Within DFT (PBEsol), the band of the Si-P stretch of PH2 bonded to Si (mixed with the skeletal bend at Si bonded to C, P and two Si; skeletal bend at CH bonded to three Si; one mode per cell) at the reacting site after the step PH3(g) → PH2* + H* (at the two atoms of one dimer (bare Si and bare C)) on clean (2 × 1) Si(001) surface (2.4 nm² cell) (remark: not checked against measurements; the product may have lower forms; less sure, as it couples to atoms that were held; rough, from few k-points) is found to have an IR intensity per cell summed over both in-plane directions of 34 km/mol.
Within r²SCAN+rVV10, the band of the bend of GeH bonded to two Ge (the higher in wavenumber of 2 such; one mode per cell) at the reacting site after the step GeH3* → GeH* + H2(g) (at two bonded surface atoms (Ge-GeH3 and Ge-H)) on Ge(110) with adsorbed H covering the rest of the surface (1.4 nm² cell) (remark: not checked against measurements; this method's intensities are noisy on Si and Ge, and weak ones by twofold or more; the product may have lower forms) is found to have an IR intensity per cell from the dynamic dipole normal to the surface of 3.0 km/mol.
Within r²SCAN+rVV10, the band of the antisymmetric N-H stretch of weakly hydrogen-bonded NH2 bonded to Al (6 modes per cell) on (0001) surface of AlN with three quarters of the outermost aluminum atoms bonded to NH₂ and the remainder to NH₃ (1.0 nm² cell) (remark: not checked against measurements; the slab has an unscreened polarization field) is found to have an IR intensity per cell from the dynamic dipole normal to the surface of 0.8 km/mol.
Within rev-vdW-DF2, the band of the bend of CH bonded to two C and Hf (mixed with the C-C stretch of CH bonded to two C and Hf; the 2nd highest in wavenumber of 5 such; 2 modes per cell) at the reacting site after the step N-H* + HfCp(NMe2)3 → N-Hf(C5H5)(NMe2)2* + HNMe2 on β-Si₃N₄(0001) with surface densities of 6.0 nm⁻² for NH₂ and 6.0 nm⁻² for NH (1.5 nm² cell) (remark: not checked against measurements; the product may have lower forms) is found to have an IR intensity per cell from the dynamic dipole normal to the surface of 0.1 km/mol.
The band of the O-H stretch of weakly hydrogen-bonded OH bonded to Ga (one mode per cell) on amorphous InGaZnO4 with 6.9 OH per nm² (1.2 nm² cell) was studied in r²SCAN+rVV10 (remark: not checked against measurements; one small patch, and a learned potential made the glass), where its IR intensity per cell from the dynamic dipole normal to the surface equals 1.0 km/mol.
The band of the symmetric As-H stretch of AsH2 bonded to Si (one mode per cell) at the reacting site after the step AsH3(g) → AsH2* + H* (at the two atoms of one dimer (bare Si and bare Si)) on clean Si0.5Ge0.5(001)-2×1 (2.5 nm² cell) was studied in DFT (PBEsol) (remark: not checked against measurements; the product may have lower forms), where its IR intensity per cell from the dynamic dipole normal to the surface equals 0.0 km/mol.
Within rev-vdW-DF2, the band of the umbrella of CH3 bonded to Si (9 modes per cell) on amorphous SiO₂ with surface trimethylsilyloxy (2.1 nm⁻²) and OH (2.1 nm⁻²) species (1.5 nm² cell) (remark: not checked against measurements; one small patch, and a learned potential made the glass) is found to have an IR intensity per cell from the dynamic dipole normal to the surface of 49 km/mol.
Within DFT (PBEsol), the band of the antisymmetric Mo-O stretch of O bonded to Mo (one mode per cell) at the reacting site after the step C-H* + MoO2Cl2 → C-MoO2Cl* + HCl on diamond(111) with 1 ML of H (one on each surface C atom) (0.9 nm² cell) (remark: not checked against measurements; the product may have lower forms) is found to have an IR intensity per cell from the dynamic dipole normal to the surface of 0.0 km/mol.
The band of the bend of SH bonded to Zn (mixed with the bend of SH bonded to three Zn; one mode per cell) on (110) face of zinc-blende ZnS covered with one H₂S per outermost zinc atom, with one in three molecules dissociated into SH and H (1.2 nm² cell) was studied in DFT (PBEsol) (remark: not checked against measurements), where its IR intensity per cell from the dynamic dipole normal to the surface equals 4.0 km/mol.
Within rev-vdW-DF2, the band of the O-H stretch of OH bonded to two Al (the lower in wavenumber of 2 such; one mode per cell) at the reacting site before the step O-H* + O-HfCl3* → (O)2HfCl2* + HCl (earlier: HfCl4 binds at O-H and loses Cl as HCl) on hydroxylated α-Al₂O₃(0001) surface with 15.3 bridging OH groups per nm² (1.4 nm² cell) (remark: not checked against measurements) is found to have an IR intensity per cell from the dynamic dipole normal to the surface of 9.1 km/mol.
Within DFT (PBEsol), the band of the antisymmetric C-H stretch of CH3 bonded to N (the higher in wavenumber of 2 such; 2 modes per cell) at the reacting site after the step O-H* + SiMe2(NMe2)2 → O-SiMe2(NMe2)* + HNMe2 on HfO₂(-111) (monoclinic, hydroxylated, terminal OH 2.3/nm², bridging OH 2.3/nm²) (1.3 nm² cell) (remark: not checked against measurements; the product may have lower forms) is found to have an IR intensity per cell from the dynamic dipole normal to the surface of 0.3 km/mol.